- FeB-type NiY (space group Pnma), (001) surface plane, 10.8 Å film: PBEsol specific surface energy 1.45 J/m²